DFT results

Calculations on a Si dangling bond back-bonded to two C and one O near the SiO2/3C-SiC(001) interface (0.8 Å into the 3C-SiC from interface 1, total charge +1, reaction: Si-H + H in a bond of the channel → bare Si + H2) with r²SCAN (remark: one path at one site in one model; the bonds that change differ from those named; more than one step, with one saddle converged; the same calculation in HSE06 missed its lab check) yield an energy of the transition state relative to the neutral dangling bond alone, H2 in the gas and a hole at the valence edge of 3C-SiC of 0.08 eV.